Crystal; Space group; Method; Exfoliation energy [meV/Å²]; Exfoliation energy [meV/atom]; Ionization potential (IP) of the isolated layer [eV]; Monolayer electron affinity [eV]; Monolayer thickness excluding van der Waals radii [angstrom]
RbBr·H2O; Pmma; r2SCAN+rVV10; 34.7; 142; 4.97; 1.21; 5.41